DFT results

formula & symmetry & system & theory & formation energy [eV/atom] & lab value \\
\hline
orthorhombic Li$_{3}$TlMgTe$_{3}$ & Pmm2, #25 & no spin & r²SCAN+rVV10 & -0.93 & - \\
Zr2O3Te & P4/nmm & - & r²SCAN+rVV10 & -3.08 & - \\
CaNiN & P42/mmc & - & PBE & -0.67 & - \\
orthorhombic Gd$_{2}$FeC$_{2}$Br & Amm2, #38 & - & PBE & -0.66 & - \\
orthorhombic HfIrGe & Pnma, #62 & - & r2SCAN & -0.90 & - \\
orthorhombic BeMo$_{2}$O$_{4}$ & Ima2, #46 & - & r²SCAN+U & -2.12 & - \\
monoclinic Rb$_{2}$Zn$_{3}$TeS$_{3}$ & P2$_{1}$/c, #14 & - & HSEsol & -1.02 & - \\
Fe3Si & Fm-3m & - & r2SCAN & -0.20 & formation enthalpy -94.1 kJ/mol, or -0.244 eV/atom (298 K) \\
Ti2VSi6 & Cmcm & - & r2SCAN & -0.45 & - \\
Y2Pt2Sn & P4/mbm & - & r2SCAN & -1.21 & - \\
ScCrV2O6 & C2/c & - & PBE & -2.40 & - \\
monoclinic LiTaPd$_{2}$ & C2/m, #12 & no spin & r2SCAN & -0.34 & - \\
MgMnO2(OH)2 & C2/m & - & PBE & -1.73 & - \\
rhombohedral AgCaYTe$_{3}$ & R3m, #160 & - & r2SCAN & -1.34 & - \\
trigonal Tl$_{2}$Lu$_{2}$CdTe$_{5}$ & P3m1, #156 & - & PBE & -0.87 & - \\
orthorhombic AlCrVO$_{4}$ & Imma, #74 & - & r²SCAN+U & -2.68 & - \\
monoclinic Eu$_{3}$PI$_{3}$ & P2$_{1}$/m, #11 & - & r²SCAN+rVV10 & -1.76 & - \\
orthorhombic Ca$_{2}$NbO$_{4}$ & Cmmm, #65 & - & r2SCAN & -3.00 & - \\
monoclinic Li$_{2}$HfS$_{3}$ & P2$_{1}$/m, #11 & - & rev-vdW-DF2 & -1.59 & - \\
monoclinic Na$_{2}$OH$_{6}$F$_{6}$ & P2$_{1}$/c, #14 & - & r²SCAN+rVV10 & -1.96 & - \\
trigonal Mg$_{2}$Pt$_{2}$In & P$\bar{3}$m1, #164 & - & r2SCAN & -0.70 & - \\
rhombohedral Li$_{7}$O$_{2}$N & R3m, #160 & - & HSE06 & -1.16 & - \\
tetragonal Rb$_{2}$PoBr$_{6}$ & P4$_{2}$/m, #84 & - & r²SCAN+rVV10 & -1.21 & - \\
cubic Ni$_{3}$Te$_{4}$ & Fd$\bar{3}$m, #227 & - & PBE & -0.20 & - \\